1. La3Co2Ge4 (C2/m), (010) surface, 8.3 Å film: PBEsol work function 3.43 eV
2. cobalt platinum silicide (Co2PtSi2), thin (100)-oriented layer, about 13 Å thick (on the ordered crystal's own axes), with Ru for the outermost Co: HISS work function 4.56 eV